Calculations on the (110) surface of L10 PdAu (P4/mmm) (12.0 Å film) with DFT (PBEsol) yield a mean distance to the nearest neighbour of 2.790 Å, a distance between the film's outermost nuclei of 9.957 Å and a shortest distance between two atoms of 2.774 Å.
Calculations on the (110) surface of Ti2Ag (I4/mmm) (10.4 Å film) with DFT (PBE) yield a surface energy of 1.85 J/m2.
With r2SCAN meta-GGA, we obtain for the Va_{Se}^× defect in a sheet of SeTeW (36-atom simulation cell) (remark: doubtful) an ionization energy of 5.48 eV.
With PBE0@PBE, we obtain for a 2D form of monoclinic ordered W0.5Mo0.5O3 (Pm) (2-layer) a theoretical band gap of 2.91 eV.
With r2SCAN meta-GGA, we obtain for the Va_{N}^× defect (site 8 of 8) in monoclinic Al3N8Ta3 (Pm) (42-atom simulation cell) a net spin moment of the cell of 1 μB and a largest spin moment on one atom of 0.068 μB.
With r2SCAN meta-GGA, we obtain for hexagonal NZr (P63/mmc) a density of states within about 0.4 eV of the Fermi level of 0.259 states/eV per atom.
Calculations on a 2D form of rhombohedral BiSbSe2Te (R3m) (1-layer) with PBEsol+D3(BJ) yield an ionization energy of 5.49 eV.
With DFT (PBE), we obtain for B3P2N (Cmc21) a mean electronic relative permittivity of 8.518 and a long-wavelength refractive index (mean over directions) of 2.918.
With AM05, we obtain for the Zn_{Al} defect in cubic AlCuRu (F-43m) (1 of 8 replaced) (remark: doubtful: the moment doesn't fit the electron count, so bands are partly filled on this k-mesh) a net spin moment of the cell of 0.719 μB and a largest spin moment on one atom of 0.124 μB.
Calculations on cubic ordered Si0.125Ge0.875 (P-43m) with DFT (PBE) yield a density of 4.775 g/cm³, a mean distance to the nearest neighbour of 2.458 Å, a lattice constant a of 5.714 Å, a mean distance from Ge to its 4 nearest neighbours of 2.479 Å and a mean distance from Si to its 4 nearest neighbours of 2.442 Å.
With DFT (PBE), we obtain for a neutral Zn-on-Ga antisite in InGaZnO4 (R3m) (28-atom cell) (remark: doubtful: the moment doesn't fit the electron count, so bands are partly filled on this k-mesh) a net spin moment of the cell of 0.811 μB and a largest spin moment on one atom of 0.144 μB.
Calculations on the Va_{Ti}^× defect (site 1 of 2) in rhombohedral CuFeO6Ti2 (R3) (40-atom supercell, referenced to the pure elements) with r2SCAN meta-GGA (remark: doubtful: it includes the strain energy of another functional's geometry) yield a defect formation energy of 7.83 eV.
With r2SCAN meta-GGA, we obtain for As substituting for Ge (next to 2 Ge, 1 Ir and 5 Pt) in IrPt3Ge2Si2 (Pm) (12.5% As) a density of states within about 0.4 eV of the Fermi level of 0.262 states/eV per atom.
Calculations on the (11-20) face of rhombohedral CoGeNiSi3 (R3m) (film thickness 3.8 Å) with r2SCAN meta-GGA yield a work function of 4.67 eV.
With DFT (PBEsol), we obtain for the (010) face of monoclinic GeO6Te2 (P21/c) (film thickness 6.9 Å) an ionization energy of 6.66 eV.
Calculations on the (101) surface of Co2B (I4/mcm) (4.8 Å film) with DFT-LDA yield a net moment of 0.65 μB/atom.
Calculations on orthorhombic AlAsGaIn2Sb3 (Amm2) with DFT (PBEsol) yield a density of 5.275 g/cm³, a mean distance to the nearest neighbour of 2.631 Å, a lattice constant a of 4.389 Å, a lattice constant b of 8.829 Å, a lattice constant c of 12.45 Å and a mean distance from Ga to its 4 nearest neighbours of 2.629 Å.
Calculations on hexagonal Al5W (P6322) with DFT-LDA yield a volume of 14.9 Å³/atom.
With DFT (PBEsol), we obtain for the (11-20) face of hexagonal AuYZn4 (P6/mmm) (film thickness 4.4 Å) (remark: doubtful) a density of states within about 0.2 eV of the Fermi level of 0.602 states/eV per atom.
With DFT (PBE), we obtain for the (010) face of monoclinic GeN4Si2 (P21/m) (film thickness 4.4 Å) (remark: doubtful: it includes the strain energy of another functional's geometry) a surface energy of 2.52 J/m2.
With SevenNet-0 (machine-learned potential), we obtain for the C_{N} defect (next to 3 Hf and 3 Ti) in rhombohedral ordered Hf0.25Ti0.75N (R-3m) (1 of 16 replaced) a substitution energy of 1.57 eV.
With DFT (PBE), we obtain for the Va_{N}^× defect (next to 6 W) in orthorhombic N3VW2 (Amm2) (30-atom simulation cell) a density of states within about 0.4 eV of the Fermi level of 0.406 states/eV per atom.
With DFT (PBEsol), we obtain for the (110) face of anatase-type O2Zr (film thickness 5.6 Å) a surface energy of 1.45 J/m2. Experimentally, O2Zr (monoclinic, P21/c) has a mean surface energy of 1.9 J/m² (surface enthalpy, derived from calorimetric data).
With r2SCAN meta-GGA, we obtain for the (100) face of melilite-type La2N4O3Si3 (film thickness 3.9 Å) an ionization energy of 4.65 eV.
Calculations on VMoS2Te2 (P-6m2) with DFT-LDA yield a largest spin moment on one atom of 0.000 μB.
With PET-OMat-S (machine-learned potential), we obtain for trigonal CHfW (P3m1) a shear modulus (Hill average) of 106.3 GPa, a Young's modulus (Hill average) of 274.6 GPa, an elastic constant C11 of 399.2 GPa, an elastic constant C12 of 117.8 GPa, an elastic constant C13 of 136.0 GPa and an elastic constant C33 of 396.7 GPa.
Calculations on the (100) surface of Ga4AlP5 (I-4) (17.4 Å film) with DFT (PBEsol) (remark: doubtful: it includes the strain energy of another functional's geometry) yield a surface energy of 1.26 J/m2.
With r2SCAN meta-GGA, we obtain for the Va_{O}^× defect (next to 1 Ti) in monoclinic Ba2O6TiZr (Cm) (30-atom simulation cell) (remark: doubtful: the moment doesn't fit the electron count, so bands are partly filled on this k-mesh) a net spin moment of the cell of 1.876 μB and a largest spin moment on one atom of 0.307 μB.
With SevenNet-0 (machine-learned potential), we obtain for orthorhombic Fe4O12SeTe (Cmmm) a bulk modulus of 158 GPa.
With DFT (PBEsol), we obtain for the (100) face of PbFCl-type ClOSm (film thickness 3.9 Å) (remark: doubtful: the cell isn't fully relaxed) an electron affinity of 5.61 eV.
With rev-vdW-DF2, we obtain for a 2D form of graphite (C) (P63/mmc) (4-layer) a mean distance to the nearest neighbour of 1.423 Å, a height between the outermost atoms of 10.04 Å and a mean spacing of the layers of 3.346 Å.
Calculations on Cu3Au-type Au3Pd with DFT (PBEsol) (remark: doubtful) yield a density of states within about 0.2 eV of the Fermi level of 0.317 states/eV per atom and a mean Fermi velocity of 8.362 10⁵ m/s.